Calculated properties

## ScTeI (P3m1, No. 156), sheet, number of layers: 1
r²SCAN+D3(BJ) results
avg. NN distance r_NN: 2.900 Å
thickness between the outermost atoms: 3.428 Å
a-axis length: 4.119 Å

## ordered In0.2Ga0.4Al0.4Sb (Cm, No. 8), (010)-oriented surface, 4.4 Å thick film
HSE06 results
avg. NN distance r_NN: 2.633 Å
slab thickness between the outermost nuclei: 2.961 Å
minimum nearest-neighbour distance: 2.607 Å

## Ta2ReS5Se (Cm), sheet, 1 layer
r²SCAN+D3(BJ) results
avg. NN distance r_NN: 2.422 Å
thickness between the outermost atoms: 3.264 Å
a-axis length: 5.674 Å
lattice constant b: 9.785 Å

## MgLaY, (100) film, t ≈ 8 Å, outermost Mg atoms replaced with In
PBEsol results
avg. NN distance r_NN: 3.257 Å
thickness between the outermost atoms: 5.570 Å
substituent–host NN distance in the slab: 3.160 Å

## V4AgTe8 (F-43m), (001) surface, 5.4 Å film
r²SCAN results
avg. NN distance r_NN: 2.659 Å
slab thickness between the outermost nuclei: 3.272 Å
minimum nearest-neighbour distance: 2.602 Å

## Pd2AuIn2 (P4/mbm), (100) surface, 11.1 Å film
r²SCAN results
avg. NN distance r_NN: 2.748 Å
slab thickness between the outermost nuclei: 9.789 Å
minimum nearest-neighbour distance: 2.709 Å

## RuRhAl2 (Fm-3m, No. 225), (110)-oriented surface, 10.5 Å thick film
r²SCAN results
avg. NN distance r_NN: 2.554 Å
slab thickness between the outermost nuclei: 8.376 Å
minimum nearest-neighbour distance: 2.536 Å

## FrGaSSe (P-1), (100) surface, 11.1 Å film
HSE06 results
avg. NN distance r_NN: 2.639 Å
slab thickness between the outermost nuclei: 10.31 Å
minimum nearest-neighbour distance: 2.224 Å

## HgAsP, (11-20) film, ~9 Å thick, indexed on the ordered crystal's axes, outermost P replaced by N
PBEsol results
avg. NN distance r_NN: 2.329 Å
thickness between the outermost atoms: 7.238 Å
substituent–host NN distance in the slab: 1.737 Å

## Au5CuBi4, (110) film, about 12 Å thick, with As for the outermost Bi
PBEsol results
avg. NN distance r_NN: 2.620 Å
thickness between the outermost atoms: 9.891 Å
substituent–host NN distance in the slab: 2.494 Å

## Mg2Y6C (C2/m, No. 12), (001)-oriented surface, 5.7 Å thick film
PBEsol results
avg. NN distance r_NN: 2.577 Å
slab thickness between the outermost nuclei: 2.808 Å
minimum nearest-neighbour distance: 2.371 Å

## ScTe4 (P4/mcc, No. 124), (100)-oriented surface, 12.6 Å thick film
r²SCAN results
avg. NN distance r_NN: 2.838 Å
slab thickness between the outermost nuclei: 10.40 Å
minimum nearest-neighbour distance: 2.763 Å

## CaO2, (001) film, t ≈ 14 Å, outermost Ca atoms replaced with Sr
PBEsol results
avg. NN distance r_NN: 1.780 Å
thickness between the outermost atoms: 11.49 Å
substituent–host NN distance in the slab: 2.401 Å

## BaTaSe3 (P63/mmc), (10-10) surface, 18.4 Å film
r²SCAN results
avg. NN distance r_NN: 2.772 Å
slab thickness between the outermost nuclei: 16.88 Å
minimum nearest-neighbour distance: 2.589 Å

## Zr2NiS4 (Cm, No. 8), (010)-oriented surface, 3.6 Å thick film
HSE06 results
avg. NN distance r_NN: 2.276 Å
slab thickness between the outermost nuclei: 4.234 Å
minimum nearest-neighbour distance: 2.161 Å

## InPS2Se2 (C2, No. 5), (100)-oriented surface, 5.9 Å thick film
PBEsol results
avg. NN distance r_NN: 2.174 Å
slab thickness between the outermost nuclei: 5.519 Å
minimum nearest-neighbour distance: 2.049 Å

## FePdNi4 (C2/m, No. 12), (110)-oriented surface, 9.6 Å thick film
PBEsol results
avg. NN distance r_NN: 2.413 Å
slab thickness between the outermost nuclei: 8.275 Å
minimum nearest-neighbour distance: 2.365 Å

## SrLaPt2As2 (P-3m1, No. 164), (11-20)-oriented surface, 4.3 Å thick film
r²SCAN results
avg. NN distance r_NN: 2.621 Å
slab thickness between the outermost nuclei: 3.119 Å
minimum nearest-neighbour distance: 2.441 Å